Calculated properties

PBEsol gives tetragonal ZrS (P4/nmm, tetragonal) (+1% uniaxial deformation along [100]) a density of states within about 0.2 eV of the Fermi level of 0.660 states/eV per atom, a mean Fermi velocity of 5.033 10⁵ m/s, an energy relative to the unstrained cell of 0.342 meV/atom and a uniaxial stress, positive in tension of 0.813 GPa. r2SCAN+SOC gives cubic Na₃VTe₄ (P-43m, cubic) (keeping the Ag₃VTe₄ lattice) a calculated smallest direct gap of 1.040 eV. vdW-DF2 predicts that orthorhombic TaTiMo₅Pd (Immm, orthorhombic) (keeping the TaTiNb₅Pd lattice) has a calculated band gap of 0.00 eV. PBEsol predicts that V6Zn2N (P4/mmm) (on the lattice of Ni6Zn2N) has a calculated band gap of 0.00 eV.